| Crystal | Space group | Functional | Remark | Result |
|---|---|---|---|---|
| Zr4P3Te | No. 194 | r2SCAN, for the best-conducting or the mean polarisation | above a zero of ε1 at 0.46 eV that is too damped to count | lowest plasmon energy for the most conductive or the average polarisation 18.78 eV |
| LuMgPd2 | Fm-3m | DFT-r2SCAN | - | crystal density 9.45 g cm⁻³; decomposition energy (negative if stable) 1 meV/atom; E_coh 4.39 eV per atom; density of states at the Fermi energy 0.46 per eV per atom |